At the PET-MAD (a learned potential) level, a 2-fold supercell of the (101̄3) ruthenium grain boundary with oxygen occupying interstice 1 shows a segregation energy per defect of -0.842 eV and an excess volume of 0.210 Å. According to r2SCAN (relaxing), a Σ19(331) grain boundary in Cu with C in hole 1 and S for its roomy atom has a segregation energy per defect of -0.51 eV, a boundary energy of -0.254 J/m², an excess volume of 2.13 Å and a specific resistance of 0.9894 fΩ m². According to PET-MAD (a learned potential, grain ang: 18, relaxed ang: 12), Cu Σ3(112) GB + C_i (site 1, 4× cell) has a segregation energy per defect of -0.603 eV, a boundary energy of 0.495 J/m² and an excess volume of 0.157 Å. According to PET-MAD (a learned potential, grain ang: 18, relaxed ang: 13), a Σ5(310) grain boundary in Cu with S at interstitial site 1 (2-fold supercell) has a segregation energy per defect of -0.52 eV and an excess volume of 0.561 Å. According to PET-MAD (a learned potential), a (11-22) grain boundary in Ru with its tight atom taken out has a segregation energy per defect of 0.159 eV, a boundary energy of 2.17 J/m² and an excess volume of 0.570 Å. At the PET-MAD (a learned potential) level, a Σ27(552) grain boundary in Mo, second form, with its tight atom taken out shows a segregation energy per defect of -2.89 eV, a boundary energy of 1.98 J/m² and an excess volume of 0.239 Å. At the PET-MAD (a learned potential) level, the S-doped Ru (202̄3) GB (model 2, expanded site and compressed site both substituted) shows a segregation energy per defect of -0.616 eV, a boundary energy of 0.995 J/m² and an excess volume of 1.02 Å. According to PET-MAD (a learned potential), a Σ3(111) grain boundary in Mo with S for its roomy atom and its tight atom taken out, in a 2-fold cell has a segregation energy per defect of -2.20 eV and an excess volume of 0.517 Å. According to PET-MAD (a learned potential), a Σ17(223) grain boundary in Ir with P for its roomy atom has a segregation energy per defect of -0.569 eV, a boundary energy of 0.886 J/m² and an excess volume of 0.745 Å. According to PET-MAD (a learned potential), a Σ9(114) grain boundary in Cu with its roomy atom taken out and its tight atom taken out has a segregation energy per defect of -0.409 eV and an excess volume of 0.554 Å. At the PET-MAD (a learned potential) level, a (10-14) grain boundary in Ru with C in hole 1 and O in hole 2 and C for its tight atom shows a segregation energy per defect of -1.11 eV, a boundary energy of -0.368 J/m² and an excess volume of 0.826 Å. At the PET-MAD (a learned potential) level, a Σ9(221) boundary in copper with oxygen occupying interstice 1 in a simulation cell 3 times the base size shows a segregation energy per defect of -0.922 eV and an excess volume of 0.344 Å. At the r2SCAN meta-GGA level, Mo Σ3(112) with C_i at GB site 2 shows a segregation energy per defect of -1.54 eV, a boundary energy of -1.35 J/m², an excess volume of 0.482 Å and a specific resistance of 1.048 fΩ m². At the r2SCAN meta-GGA level, a (10-11) grain boundary in Ru with C in hole 1, in a 2-fold cell shows a segregation energy per defect of -0.609 eV, a boundary energy of 0.201 J/m², an excess volume of 0.255 Å and a specific resistance of 0.5519 fΩ m². At the PET-MAD (a learned potential) level, a Σ9(114) boundary in molybdenum with one oxygen atom in each of interstices 1 and 2 shows a segregation energy per defect of -2.26 eV, a boundary energy of -1.59 J/m² and an excess volume of 0.570 Å. At the PET-MAD (a learned potential) level, the S-doped W Σ3(111) GB (substitution at the compact site) shows a segregation energy per defect of -3.09 eV and an excess volume of 0.907 Å.